Calculated properties

r2SCAN predicts that TiSi(001)/Si(111), Cl interstitial at the interface (2D concentration of 1.95×10¹⁴ atoms per cm²) (remark: another sort of site lies lower; the contact is strongly strained; an idealized interface; this method failed its lab check) has an impurity energy at the interface relative to the Si interior of -1.08 eV, a segregation energy E_seg from the TiSi interior of -2.05 eV and an energy to move the dopant from the silicon interior to the TiSi interior of 0.96 eV.